When FeLiSiO4 in Pc is calculated with r²SCAN+U (remark: without LO-TO splitting), the highest optical phonon frequency at Γ is 947 cm⁻¹. We ran r²SCAN+U on the barium manganese tin oxide Ba3MnSn2O9 in P-3m1 (remark: without LO-TO splitting) and found that its highest optical phonon frequency at Γ is 751 cm⁻¹. We ran PBEsol+U on MgRhF6 in R-3 (remark: without LO-TO splitting) and found that its highest optical phonon frequency at Γ is 622 cm⁻¹. We ran r2SCAN on CrVO4-type InPO4 (remark: without LO-TO splitting) and found that its highest optical phonon frequency at Γ is 1167 cm⁻¹. We ran r²SCAN+rVV10 on BPSe4 in P222 (remark: without LO-TO splitting) and found that its highest optical phonon frequency at Γ is 661 cm⁻¹. When TbH2Br in R-3m is calculated with r²SCAN+rVV10 (remark: without LO-TO splitting), the highest optical phonon frequency at Γ is 1265 cm⁻¹. When beta′-RuTa is calculated with r2SCAN (remark: has imaginary modes; without LO-TO splitting), the highest optical phonon frequency at Γ is 154 cm⁻¹. When CrP2F in Cmcm is calculated with r2SCAN (remark: has imaginary modes; without LO-TO splitting), the highest optical phonon frequency at Γ is 463 cm⁻¹. When ordered Mg0.5Cd0.25Zn0.25O in I-42m is calculated with r2SCAN (remark: without LO-TO splitting), the highest optical phonon frequency at Γ is 532 cm⁻¹. When the bismuth telluride Bi10Te3 in R-3m is calculated with r²SCAN+rVV10 (remark: without LO-TO splitting), the highest optical phonon frequency at Γ is 135 cm⁻¹. When Ti2Se in Pnnm is calculated with r2SCAN (remark: without LO-TO splitting), the highest optical phonon frequency at Γ is 326 cm⁻¹. We ran r²SCAN+U on the rubidium zinc molybdenum fluoride RbZnMoF6 in Imma (remark: has imaginary modes; without LO-TO splitting) and found that its highest optical phonon frequency at Γ is 565 cm⁻¹.